First-principles data

Task: estimate the r2SCAN result for Nb8W5Ir3 (space group Pmmm, no. 47) (element: Ir).
Answer: surface energy for the energetically favored orientation and termination 2.34 J/m², work function of the most stable termination of the lowest-energy surface 4.57 eV and plan-view Ir share of the lowest-surface-energy plane 53 %

Q: What does r2SCAN give for Ti4Au2SiC2 (space group P63/mmc)?
A: The surface energy for the energetically favored orientation and termination is 0.85 J/m² and the work function of the most stable termination of the lowest-energy surface is 3.78 eV.

Q: What does r2SCAN+rVV10 give for CsSc3Te4 (space group P-3m1, no. 164)?
A: The surface energy for the energetically favored orientation and termination is 0.44 J/m² and the work function of the most stable termination of the lowest-energy surface is 1.89 eV.

Task: estimate the r2SCAN result for Ba4Nb9O16 (space group I4/mmm, no. 139).
Answer: surface energy for the energetically favored orientation and termination 0.61 J/m² and work function of the most stable termination of the lowest-energy surface 1.13 eV

Q: What does r2SCAN give for Al2NbN4H2 (space group P63/mmc, no. 194)?
A: The surface energy for the energetically favored orientation and termination is 0.05 J/m² and the work function of the most stable termination of the lowest-energy surface is 1.34 eV.

Q: What does r2SCAN give for La2YThN4 (space group P2/m, no. 10)?
A: The surface energy for the energetically favored orientation and termination is 0.87 J/m² and the work function of the most stable termination of the lowest-energy surface is 1.45 eV.

Task: estimate the r2SCAN result for Cs2Zr9Ru12Al5As2 (space group P-4m2, no. 115).
Answer: surface energy for the energetically favored orientation and termination 0.03 J/m² and work function of the most stable termination of the lowest-energy surface 1.60 eV

Q: What does r2SCAN+rVV10 give for La4Pd2I3 (space group P-3m1)?
A: The surface energy for the energetically favored orientation and termination is 0.11 J/m² and the work function of the most stable termination of the lowest-energy surface is 4.42 eV.

Task: estimate the r2SCAN result for BaSc8As2Se8 (space group P2/m, no. 10).
Answer: surface energy for the energetically favored orientation and termination 0.49 J/m²

Q: What does r2SCAN give for CsNb16V9Cr12Si6Bi2 (space group P-6m2, no. 187)?
A: The surface energy for the energetically favored orientation and termination is 0.17 J/m² and the work function of the most stable termination of the lowest-energy surface is 1.66 eV.

Q: What does r2SCAN give for LaCu4Al (space group Cmmm, no. 65) (element: Al)?
A: The surface energy for the energetically favored orientation and termination is 0.94 J/m².

Task: estimate the r2SCAN result for Ba2Pd5Ge4 (space group Cmce).
Answer: surface energy for the energetically favored orientation and termination 0.70 J/m² and plan-view Pd share of the lowest-surface-energy plane 30 %

Q: What does r2SCAN give for Ba4Nb9HO16 (space group Cmmm, no. 65)?
A: The surface energy for the energetically favored orientation and termination is 0.44 J/m².

Task: estimate the r2SCAN+rVV10 result for CaZr2N3 (space group Immm).
Answer: surface energy for the energetically favored orientation and termination 1.32 J/m² and work function of the most stable termination of the lowest-energy surface 1.79 eV

Q: What does r2SCAN give for BaTaN2 (space group P4/nmm)?
A: The surface energy for the energetically favored orientation and termination is 0.21 J/m² and the work function of the most stable termination of the lowest-energy surface is 3.08 eV.

Q: What does r2SCAN give for CsLaRu4As4 (space group P4/mmm, no. 123)?
A: The surface energy for the energetically favored orientation and termination is 0.33 J/m² and the work function of the most stable termination of the lowest-energy surface is 0.78 eV.

Task: estimate the r2SCAN result for CaGe (space group Pnma).
Answer: surface energy for the energetically favored orientation and termination 0.71 J/m²

Q: What does PBEsol give for Cs2Zr9Ru12Al5Bi2 (space group P-4m2)?
A: The surface energy for the energetically favored orientation and termination is 0.03 J/m² and the work function of the most stable termination of the lowest-energy surface is 1.25 eV.

Task: estimate the r2SCAN result for SrY2Zr6N9 (space group R-3m).
Answer: surface energy for the energetically favored orientation and termination 1.34 J/m² and work function of the most stable termination of the lowest-energy surface 3.08 eV

Task: estimate the r2SCAN result for Cs2La4IrSi11 (space group P-6m2, no. 187).
Answer: surface energy for the energetically favored orientation and termination 0.30 J/m²

Q: What does r2SCAN+rVV10 give for RbLa7Sb4Te4 (space group R-3m, no. 166)?
A: The surface energy for the energetically favored orientation and termination is 0.48 J/m².

Q: What does r2SCAN give for BaSrY26Zn5S23 (space group P4/mmm)?
A: The surface energy for the energetically favored orientation and termination is 0.40 J/m².

Q: What does r2SCAN give for CsBa11Th4Au24Zn8 (space group P6/mmm)?
A: The surface energy for the energetically favored orientation and termination is 0.20 J/m² and the work function of the most stable termination of the lowest-energy surface is 1.81 eV.

Task: estimate the r2SCAN result for Sr2Nb2O5N (space group P4/nbm, no. 125).
Answer: surface energy for the energetically favored orientation and termination 0.89 J/m² and work function of the most stable termination of the lowest-energy surface 1.47 eV

Task: estimate the r2SCAN+rVV10 result for Ba2PdHO2 (space group Immm).
Answer: surface energy for the energetically favored orientation and termination 0.51 J/m² and work function of the most stable termination of the lowest-energy surface 1.08 eV

Q: What does r2SCAN give for Mn7Si2B6 (space group Pmmn, no. 59) (element: Si)?
A: The surface energy for the energetically favored orientation and termination is 2.14 J/m², the work function of the most stable termination of the lowest-energy surface is 4.72 eV and the plan-view Si share of the lowest-surface-energy plane is 95 %.

Q: What does r2SCAN give for TiPt12In3 (space group P4/mmm)?
A: The surface energy for the energetically favored orientation and termination is 1.42 J/m², the work function of the most stable termination of the lowest-energy surface is 4.92 eV and the plan-view Pt share of the lowest-surface-energy plane is 73 %.

Q: What does r2SCAN+rVV10 give for BaSr2La3Te6 (space group P4/mmm, no. 123)?
A: The surface energy for the energetically favored orientation and termination is 0.46 J/m².

Task: estimate the r2SCAN result for Ba4MgAu5 (space group P21/m, no. 11).
Answer: surface energy for the energetically favored orientation and termination 0.36 J/m² and work function of the most stable termination of the lowest-energy surface 2.18 eV

Q: What does r2SCAN give for YHfN2 (space group I41/amd, no. 141)?
A: The surface energy for the energetically favored orientation and termination is 1.32 J/m² and the work function of the most stable termination of the lowest-energy surface is 1.81 eV.

Q: What does r2SCAN give for Sc6AsS5 (space group C2/m, no. 12)?
A: The surface energy for the energetically favored orientation and termination is 0.65 J/m² and the work function of the most stable termination of the lowest-energy surface is 2.85 eV.

Q: What does r2SCAN give for Ni8RhGa (space group Cmmm) (element: Rh)?
A: The surface energy for the energetically favored orientation and termination is 1.55 J/m² and the work function of the most stable termination of the lowest-energy surface is 4.91 eV.